Simulation summary

DFT (PBEsol) predicts that MoFe₄ (I4/mmm) has a V/N of 12 A^3/atom.

DFT (PBEsol) gives the MoRuGe₄ (0 1 0) surface (P2₁/m) (7.0 Å thick layer) a calculated bandgap of 0.0 eV.

BEEF-vdW predicts that YRuSi (Pnma) has a density of states within about 0.4 eV of the Fermi energy of 0.688 states/eV per atom.

OFR2 predicts that AlGa₇Ge₄O₂₀ (P2) (remark: doubtful: it includes the strain energy of another functional's geometry) has a formation energy from the elements of -1.9 eV atom⁻¹.

DFT (PBEsol) gives the HfCu₄Zn₄ (1 0 0) surface (I4/mmm) (8.4 Å thick layer) a work function φ of 4.6 eV.

hybrid DFT (HSE06) gives FrAg₃S₂ (P-3m1) a median energy of optical excitations of 6.228 eV.

DFT (r2SCAN) predicts that Cs₂AgPbBrCl₅ (I4) has a V/N of 32 A^3/atom.

GFN1-xTB (tight binding) predicts that TiO2(B) (C2/m) has a calculated largest gap near EF of 2.084 eV and a calculated energy of the lowest unoccupied state relative to the highest occupied state of 2.084 eV. As measured, it has a band gap of 3.0 eV (TiO2 (B), n-type).

mBEEF predicts that the Pd₅Au₇ (1 0 0) surface (C2/m) (19.3 Å thick layer) has a density of states within about 0.2 eV of the Fermi energy of 0.549 states/eV per atom.

rVV10 predicts that a two-dimensional (2D) nanosheet of V₂CrS₆ (C2/m) (1L nanosheet) has a density of states within about 0.2 eV of the Fermi energy of 0.495 states/eV per atom, a spin polarisation in the vicinity of the Fermi level of -44.38 % and a largest on-site spin moment of 2.051 Bohr magnetons.

DFT (r2SCAN) predicts that the NaPSe₃ (1 0 0) surface (P-1) (17.6 Å thick layer) has a calculated minimum vertical band gap of 1.667 eV.

vdW-DF-C09 predicts that a (110) film of TiAg2Al (about 8 Å thick, with Nb for the outermost Ti) has a density of states within about 0.2 eV of the Fermi energy of 0.804 states/eV per atom.

DFT (r2SCAN) predicts that the (110) surface of Ir5CuAl4 (P4/mmm) (6.3 Å film) has a surface formation energy of 2.4 J m⁻².

PET-MAD-S 1.6 (machine-learned potential) gives the Sr₃Pd₂Sn₃ (0 1 0) surface (C2/m) (11.7 Å thick layer) a surface formation energy of 1.0 J m⁻².

HISS gives the point defect Bi_Sn in TaSn₂ (P3₁12) (substitution level 1/18) a density of states within about 0.4 eV of the Fermi energy of 0.320 states/eV per atom.

r²SCAN+rVV10 predicts that a neutral Fe-on-S antisite in NaFeS2O8 (C2/m) (36-atom cell) (remark: not the ground state) has a total magnetic moment per cell of 17 Bohr magnetons and a largest on-site spin moment of 4.054 Bohr magnetons.